Calculated properties

crystal; space group; case; theory; remark; result
RhAl; Pm-3m; Pd migration by the vacancy mechanism, on Al's site, paired with a vacancy of Al; optB86b-vdW on r2SCAN geometries; "not checked against measurements; an upper bound; activation energies built on it missed their lab check"; "migration barrier (in all three dimensions) 2.86 eV; top of the highest hop in which the guest moves (above the lowest guest-vacancy pair) 1.63 eV"
zinc-blende AlAs; F-43m; Au migration by the interstitial mechanism, path: the lowest for long-range travel, charge +1; DFT-r2SCAN; not checked against measurements; migration barrier 0.23 eV